Simulation summary

According to r2SCAN+D3(BJ), an ultrathin sheet of VSn2S4Se2 (space group C2/m, #12) (1 layer thick) has an electronic DOS in a window of about ±0.2 eV centered on the Fermi energy of 0.135 states/eV per atom, a spin polarization near EF of 64.15 % and a largest single-site spin moment (m_max) of 1.172 Bohr magnetons.